CdS (P6₃/mmc) by PBE -> calculated band gap 0.6 eV [experiment: CdS (wurtzite, zincblende): band gap = 2.42 eV (300 K, direct)]
Ba₂ZnSi₃ (P6/mmm) by r2SCAN -> magnetic moment per atom 0.0 μ_B/atom
BaZr(BO₃)₂ (R3̄m) by r2SCAN -> D_calc 4.38 g cm⁻³, energy relative to competing phases 9 meV per atom, cohesive energy 6.89 eV/atom
zinc-blende MnO by HSE06 -> Heyd–Scuseria–Ernzerhof (HSE06) energy gap Eg 1.94 eV [experiment: MnO (Fm-3m): band gap = 3.6 eV (298 K)]